According to MACE-MPA-0 (machine-learned potential), MnFeNi2 (Pmmm) has a V/N of 11.6 Å^3/atom.